DFT results

C10H8Br2F2Sb2Pt in P-1 (+2% biaxial (100) strain at constant perpendicular cell length) was studied in rVV10 (remark: doubtful: the gap is so narrow that the bands may be crossed or inverted), where its calculated minimum vertical band gap equals 0.289 eV. Y2O2Te in I4/mmm ((110) in-plane biaxial strain of +2%) was studied in EV93, where its calculated minimum vertical band gap equals 2.336 eV. C9Fe3O9Te2 in P-1 (external pressure of 0.5 GPa) was studied in HSE06, where its calculated minimum vertical band gap equals 2.687 eV. Within LDA, InGa5Te3Se3 in Cm is found to have a calculated minimum vertical band gap of 0.836 eV. Within B3PW91, Cs3RhF6 in C2/m (under uniaxial strain of +2% in the [010] direction) is found to have a calculated minimum vertical band gap of 4.810 eV. C6H16O14 in P-1 (external pressure of 2 GPa) was studied in r2SCAN+D3(BJ), where its calculated minimum vertical band gap equals 6.072 eV. C4OS5 in Pc was studied in HSE06+D3, where its calculated minimum vertical band gap equals 2.500 eV and its harmonic mean of the directional hole effective masses equals 2.011 m0. C2N2Te in Cmce (external pressure of 3 GPa) was studied in HLE16, where its calculated minimum vertical band gap equals 2.893 eV.